DFT results

B3LYP-D4/C-PCM predicts that the second transition state in the aqueous cleavage of the Si-O bond of SiF3-OSiH3 (a cluster model of SiO2) by HF2⁻ (1 further explicit water, etchant at 1 mol/L, associative path; at this point: Si-O forms) has a silicon–oxygen separation along the bond to the leaving group of 1.699 angstrom, an abs(ν_imag) of 86 cm-1, a forming Si–O bond distance of 3.008 angstrom and a ∠(forming bond, bond to LG) of 72 °.
B3LYP-D4/C-PCM predicts that the first transition state in the aqueous cleavage of the Si-O bond of SiF3-OHf(OH)3 (a cluster model of a silicate of Hf) by HF with H3O⁺ (3 further explicit waters, etchant at 1 mol/L, its parts already together, associative path; at this point: Si-F forms) has a silicon–oxygen separation along the bond to the leaving group of 1.584 angstrom, an abs(ν_imag) of 96 cm-1, a forming Si–F bond distance of 2.406 angstrom and a ∠(forming bond, bond to LG) of 83 °.
B3LYP-D4/C-PCM predicts that the third intermediate in the aqueous cleavage of the Si-O bond of SiF3-OZr(OH)3 (a cluster model of a silicate of Zr) by water (3 further explicit waters, in pure water, associative path; at this point: adduct) has a silicon–oxygen separation along the bond to the leaving group of 1.803 angstrom.
B3LYP-D4/C-PCM gives the first transition state in the aqueous cleavage of the Si-O bond of Si(CH3)2(OH)-OH (a cluster model of a low-k organosilicate) by water (3 further explicit waters, in pure water, associative path; at this point: Si-O forms and 3 H transfers) a silicon–oxygen separation along the bond to the leaving group of 1.748 angstrom, an abs(ν_imag) of 314 cm-1, a forming Si–O bond distance of 1.854 angstrom and a ∠(forming bond, bond to LG) of 86 °.
B3LYP-D4/C-PCM predicts that the first intermediate on the H3O⁺ acid-hydrolysis route for aqueous cleavage of the Si–O bond of Si(OH)F2–OSiH3 (cluster model of SiO2) (2 further explicit waters, etchant at 1 mol/L, associative path; at this point: adduct) has a silicon–oxygen separation along the bond to the leaving group of 1.629 angstrom.